{"compound": "low-density amorphous structure of InGaZnO4 at 5.53 grams per cubic centimetre", "system": "H atom (neighbours Zn at 1.66 Å (which has 3 O), Zn at 1.68 Å (3 O); nearest O at 2.67 and 2.83 Å) at an O vacancy holding one H (charge +1; as H on metal; the missing O was bonded to 1 In and 2 Zn; nearest metals Zn at 1.5 Å, Zn at 1.6 Å, In at 2.5 Å, Ga at 2.9 Å and Zn at 3.4 Å)", "method": "LAK on r2SCAN geometries", "remark": "such values missed their lab check, which had only other elements; a learned potential made the glass", "nuclear quadrupole coupling constant C_Q of ²H [MHz]": 0.060, "EFG asymmetry parameter η": 0.57}